## amorphous GaZnO_x (Ga/Zn = 1/2), Zn atom (bonded to 4 O; 3.41 Å from the defect) at an O vacancy holding two H (charge +2; as one H on metal and a hydroxyl; the missing O was bonded to 1 Ga and 3 Zn; nearest metals Ga at 1.7 Å, Zn at 2.1 Å, Zn at 2.3 Å, Zn at 2.9 Å and Ga at 3.4 Å)
r²SCAN results
remark: such values missed their lab check; a learned potential made the glass
⁶⁷Zn quadrupolar coupling constant C_Q: 30.6 MHz
EFG asymmetry parameter η: 0.77

## amorphous GaZnO_x (Ga/Zn = 1/5), Zn atom (bonded to 5 O at 2.01 to 2.34 Å), defect-free, melt-quenched sample 5
r²SCAN with semicore states results
remark: such values missed their lab check; a learned potential made the glass; the sign means little, as η is near 1
⁶⁷Zn quadrupolar coupling constant C_Q: -14.0 MHz

## amorphous indium gallium zinc oxide with an atomic ratio of In:Ga:Zn = 2:1:3, Zn atom (bonded to 3 O; to 4 O without the defect; 2.94 Å from the defect) at interstitial H (charge -1; as H on metal; nearest metals Zn at 1.7 Å, In at 1.9 Å, Zn at 2.9 Å, Zn at 3.4 Å and Ga at 3.5 Å)
HSE06 on r²SCAN geometries results
remark: such values missed their lab check; a learned potential made the glass; usually not the lowest form at this charge; includes a lasting rearrangement of the glass
⁶⁷Zn quadrupolar coupling constant C_Q: 54.8 MHz

## amorphous In-Ga-Zn oxide (In:Ga:Zn = 2:1:1), Zn atom (bonded to 5 O; to 4 O without the defect; 3.00 Å from the defect) at an O vacancy with one H 3.4 Å away (charge -1; as H on metal; the missing O was bonded to 3 In and 1 Zn; the metals nearest to the vacant site are Ga at 1.6 Å, In at 1.7 Å, In at 2.4 Å, Zn at 3.0 Å and In at 3.6 Å)
r²SCAN results
remark: such values missed their lab check; a learned potential made the glass; metals trap two of the electrons, and in HSE06 such forms are almost never as stable as charge +1
⁶⁷Zn quadrupolar coupling constant C_Q: -10.0 MHz
EFG asymmetry parameter η: 0.78

## amorphous InZnO_x (In/Zn = 1/2), Zn atom (bonded to 5 O; 3.20 Å from the defect) at interstitial H (charge -1; as H on metal; nearest metals Zn at 1.7 Å, Zn at 1.8 Å, In at 2.9 Å, Zn at 3.0 Å and Zn at 3.2 Å)
LAK on r²SCAN geometries results
remark: such values missed their lab check; a learned potential made the glass; usually not the lowest form at this charge
⁶⁷Zn quadrupolar coupling constant C_Q: 19.8 MHz

## amorphous Ga-Zn oxide (Ga:Zn = 1:1), Zn atom (bonded to 4 O; 3.99 Å from the defect) at an O vacancy (charge +2; the missing O was bonded to 2 Ga and 1 Zn; nearest metals Ga at 1.9 Å, Zn at 2.0 Å, Ga at 2.7 Å, Ga at 3.3 Å and Zn at 3.4 Å)
HSE06 on r²SCAN geometries results
remark: such values missed their lab check; a learned potential made the glass
⁶⁷Zn quadrupolar coupling constant C_Q: -27.5 MHz

## amorphous In-Zn oxide (In:Zn = 1:3), Zn atom (bonded to 4 O; 2.99 Å from the defect) at two interstitial H from a split H2 (charge 0; as one H on metal and a hydroxyl; the metals nearest to either H are Zn at 1.6 Å, Zn at 2.3 Å, Zn at 2.4 Å, Zn at 2.4 Å and Zn at 2.6 Å)
r²SCAN results
remark: such values missed their lab check; a learned potential made the glass
⁶⁷Zn quadrupolar coupling constant C_Q: -15.9 MHz
EFG asymmetry parameter η: 0.57

## InGaZnO$_{4}$ (amorphous, low density, 4.75 g/cm³), Zn atom (bonded to 4 O; 3.41 Å from the defect) at an O vacancy holding two H (charge 0; as two H on metals; the missing O was bonded to 1 In and 3 Zn; nearest metals Zn at 1.8 Å, In at 1.9 Å, Zn at 2.0 Å, Zn at 3.2 Å and Zn at 3.2 Å)
LAK on r²SCAN geometries results
remark: such values missed their lab check; a learned potential made the glass; includes a lasting rearrangement of the glass
⁶⁷Zn quadrupolar coupling constant C_Q: 27.5 MHz

## amorphous indium gallium zinc oxide with an atomic ratio of In:Ga:Zn = 2:3:1, Zn atom (bonded to 5 O; 3.80 Å from the defect) at an O vacancy holding two H (charge 0; as two H on metals; the missing O was bonded to 1 In and 2 Ga; nearest metals Ga at 2.0 Å, In at 2.1 Å, Ga at 2.5 Å, In at 3.0 Å and Ga at 3.4 Å)
HSE06 on r²SCAN geometries results
remark: such values missed their lab check; a learned potential made the glass
⁶⁷Zn quadrupolar coupling constant C_Q: 19.1 MHz

## amorphous InZnO_x (In/Zn = 1/1), Zn atom (bonded to 4 O; 3.27 Å from the defect) at an O vacancy holding one H (charge +1; as H on metal; the missing O was bonded to 3 In; nearest metals In at 1.9 Å, In at 2.3 Å, In at 2.6 Å, Zn at 3.3 Å and Zn at 3.3 Å)
HSE06 on r²SCAN geometries results
remark: such values missed their lab check; a learned potential made the glass; includes a lasting rearrangement of the glass
⁶⁷Zn quadrupolar coupling constant C_Q: 30.3 MHz

## amorphous In-Ga-Zn oxide (In:Ga:Zn = 5:1:6), Zn atom (bonded to 5 O; 3.40 Å from the defect) at interstitial H (charge -1; as H on metal; nearest metals Zn at 1.6 Å, Zn at 1.7 Å, In at 3.1 Å, In at 3.4 Å and Zn at 3.4 Å)
LAK on r²SCAN geometries results
remark: such values missed their lab check; a learned potential made the glass; usually not the lowest form at this charge; includes a lasting rearrangement of the glass
⁶⁷Zn quadrupolar coupling constant C_Q: -9.5 MHz

## amorphous indium gallium zinc oxide with an atomic ratio of In:Ga:Zn = 1:3:6, Zn atom (bonded to 4 O; 3.54 Å from the defect) at an O vacancy holding one H (charge -1; as H on metal; the missing O was bonded to 1 In, 1 Ga and 2 Zn; nearest metals Zn at 1.9 Å, Zn at 2.0 Å, Ga at 2.0 Å, In at 2.2 Å and Zn at 2.8 Å)
r²SCAN results
remark: such values missed their lab check; a learned potential made the glass; it may ionize in a larger cell; metals trap two of the electrons, and in HSE06 such forms are almost never as stable as charge +1
⁶⁷Zn quadrupolar coupling constant C_Q: 12.3 MHz
EFG asymmetry parameter η: 0.67

## amorphous GaZnO_x (Ga/Zn = 2/1), Zn atom (bonded to 3 O; to 4 O without the defect; 2.14 Å from the defect) at an O vacancy with two H 3.4 and 5.8 Å away (charge +2; as one H on metal and a hydroxyl; the missing O was bonded to 2 Ga and 1 Zn; the metals nearest to the vacant site are Ga at 1.7 Å, Ga at 2.0 Å, Zn at 2.2 Å, Ga at 3.3 Å and Zn at 3.4 Å)
r²SCAN results
remark: such values missed their lab check; a learned potential made the glass; includes a lasting rearrangement of the glass
⁶⁷Zn quadrupolar coupling constant C_Q: 51.5 MHz
EFG asymmetry parameter η: 0.62

## amorphous InZnO_x (In/Zn = 1/5), Zn atom (with a share of the trapped electrons; neighbours O at 1.97, 1.99 and 2.07 Å; nearest metal Zn at 2.51 Å; 1.59 Å from the defect) at an O vacancy (charge 0; the missing O was bonded to 4 Zn; nearest metals Zn at 1.6 Å, Zn at 1.8 Å, Zn at 1.8 Å, Zn at 2.2 Å and Zn at 2.7 Å)
HSE06 on r²SCAN geometries results
remark: such values missed their lab check; a learned potential made the glass; it may ionize in a larger cell
⁶⁷Zn quadrupolar coupling constant C_Q: -21.8 MHz
EFG asymmetry parameter η: 0.52

## amorphous indium gallium zinc oxide with an atomic ratio of In:Ga:Zn = 3:1:1, Zn atom (neighbours O at 1.91, 1.99 and 2.00 Å; H at 1.62 Å; nearest metal In at 3.01 Å; 1.62 Å from the defect) at an O vacancy with one H 3.9 Å away (charge -1; as H on metal; the missing O was bonded to 2 In and 1 Zn; the metals nearest to the vacant site are Ga at 1.1 Å, Zn at 1.8 Å, Zn at 2.0 Å, In at 3.3 Å and Zn at 3.4 Å)
LAK on r²SCAN geometries results
remark: such values missed their lab check; a learned potential made the glass; it may ionize in a larger cell; metals trap two of the electrons, and in HSE06 such forms are almost never as stable as charge +1
⁶⁷Zn quadrupolar coupling constant C_Q: 15.8 MHz
EFG asymmetry parameter η: 0.49